DFT results

## molybdenum phosphide in P-6m2, #187
DFT (PBEsol) results
N(E) within ~0.4 eV of E_F: 0.405 states/eV per atom

## PdPtSTe in R3m, #160
r2SCAN meta-GGA results
N(E) within ~0.4 eV of E_F: 0.512 states/eV per atom

## Co5Pd in R32, #155, Ru_Co defect (next to 9 Co and 3 Pd), 1 of 20 replaced
DFT (PBEsol) results
N(E) within ~0.4 eV of E_F: 1.036 states/eV per atom
DOS spin polarization near E_F: -45.15 %
M_tot per cell: 33.24 Bohr magnetons
largest atomic spin magnetic moment: 1.766 Bohr magnetons

## TiTaAl4 in Amm2, Ge substituting for Al (site 3 of 4), 1 in 24
DFT (PBE) results
N(E) within ~0.4 eV of E_F: 0.457 states/eV per atom